At the PBEsol level, ordered Hg0.4Zn0.6Se0.1S0.1Te0.8 in Cm, monoclinic shows an energy of mixing from Hg2Zn3SeTe4 and Hg2Zn3STe4 in the R3m structure of -0.126 meV/atom.